Simulation summary

Al3MgRu2 (P4/mmm) | SG4 (remark: doubtful) | density of states within about 0.4 eV of the Fermi level: 0.301 states/eV per atom
RuNiCu (P3m1), Ir substituting for Ru, 1 in 9 | optB86b-vdW | density of states within about 0.4 eV of the Fermi level: 1.204 states/eV per atom